At the r²SCAN level, HfTaB$_{2}$P [#156] shows a volume of 12.2 Å³/atom.
At the r²SCAN level, Sc3Mg [Pm-3m] shows a calculated band gap of 0.00 eV.
According to r²SCAN+rVV10, NaSc4Se5 [R-3m] has a width of the hyperbolic range of photon energy of 0.00 eV, a chroma C* of 7, a lightness L* of 45, a redness a* of 2, a yellowness b* of -7 and a least plasma energy over polarisations of 1.39 eV.
At the r²SCAN level, CaHgCd [#187] shows a ratio of the second-greatest to the greatest of the three principal plasma energies of 0.82.